Calculated properties

Formula & Space group & Functional & net magnetic moment μ [μB per atom] \\
\hline
PuFeZn2H8 & P-3m1 & r2SCAN & 0.50 \\